compound & space group & case & functional & remark & result \\
\hline
NiPt & P3m1 & (11-20)-oriented surface, slab thickness = 5.3 Å & DFT-LDA & - & net magnetization 0.54 Bohr magnetons per atom \\
ScRh$_6$P$_4$ & P-6 & Ag dopant on a Rh site ($\mathrm{Ag_{Rh}}$) (11-fold site), 1 out of 18 & HSE06 hybrid DFT & - & substitution energy E$_{sub}$ 2.29 eV \\
Fe$_5$Sn$_7$ & I4mm & - & BLYP & - & N(E) within ~0.4 eV of E$_F$ 0.802 states/eV per atom; DOS spin polarization near E$_F$ -29.10 %; highest spin magnetic moment among all atomic sites 2.068 μB \\
spinel MnO$_2$ & - & (001)-oriented surface, slab thickness = 4.0 Å & r2SCAN+rVV10 & not the ground state & surface energy γ 1.37 J m⁻² \\
Cs$_2$TcF$_6$ & P-3m1 & neutral native F interstitial ($\mathrm{F_{i}}$), 27-atom cell, μ$_i$ = μ$_i$(pure element) & DFT-LDA & doubtful: it includes the strain energy of another functional's geometry & defect formation enthalpy ΔH$_f$ -2.51 eV \\
HfTiS$_2$Se$_2$ & C2/m & - & r2SCAN+D3(BJ) & - & lattice parameter along the a axis 13.45 Å; b-axis lattice constant 3.587 Å; cell length c 6.213 Å \\
Sc$_6$MnGa$_5$ & Immm & (001)-oriented surface, slab thickness = 13.9 Å & HSE06 hybrid DFT & - & N(E) within ~0.2 eV of E$_F$ 0.256 states/eV per atom \\
NiHgF$_6$ & R-3 & neutral vacancy on the Ni sublattice ($\mathrm{V_{Ni}}$), calculated in a cell of 32 atoms & HSE06 hybrid DFT & - & calculated energy gap between occupied and unoccupied states 0.000 eV; total magnetization of the cell 2 μB; highest spin magnetic moment among all atomic sites 0.225 μB \\